Computed values

* GaPd2SbTi2 in Ama2, at 2.5 GPa: PBEsol mh* (harmonic average over directions) 1.028 mₑ
* Ba3SSnTe3 in Cm: PBEsol (remark: doubtful) mh* (harmonic average over directions) 2.275 mₑ
* SSeTi in I212121, +2% uniaxial strain along [010], other dimensions held: PBEsol mh* (harmonic average over directions) 0.804 mₑ, strain energy 0.237 meV per atom, uniaxial stress (tension positive) 0.357 GPa
* S4Se2Sn2Zr in Cm, +2.4% uniaxial strain along [010], other dimensions held: LDA mh* (harmonic average over directions) 0.882 mₑ
* CsInSe in P4/nmm: HSE06 (remark: doubtful) mh* (harmonic average over directions) 1.339 mₑ
* Mo2S2SeTe, sheet, +0.8% biaxial strain in its plane: PBEsol (remark: doubtful) mh* (harmonic average over directions) 0.673 mₑ
* wolframite-type O4ScTa: SCAN mh* (harmonic average over directions) 3.138 mₑ
* C4H6N4O3S2 in P-1, -1.5% biaxial strain in the (100) plane, other dimensions held: r2SCAN+D3(BJ) (remark: doubtful) mh* (harmonic average over directions) 5.509 mₑ
* α-oxygen (O): rVV10 (remark: doubtful) mh* (harmonic average over directions) 4.608 mₑ
* CaPbSr in Pnma, +1.2% shear strain between [010] and [001]: LDA (remark: doubtful: the gap is so narrow that the bands may be inverted) mh* (harmonic average over directions) 0.206 mₑ
* wurtzite-derived Mg2N3P: PBEsol mh* (harmonic average over directions) 1.155 mₑ
* C12H8N2Se4 in P-1: r2SCAN+D3(BJ)-ATM mh* (harmonic average over directions) 1.846 mₑ